Computed values

Crystal & Space group & System & Theory & r$_{min}$(B–Se), charge state q = +1 [angstrom] & Δr(B) from the lattice site, q = +1 [angstrom] \\
\hline
magnesium zinc selenide MgZn$_7$Se$_8$ & F$\bar{4}$3m & B-on-Mg substitution, an ordered alloy & HSE & 2.12 & 0.00 \\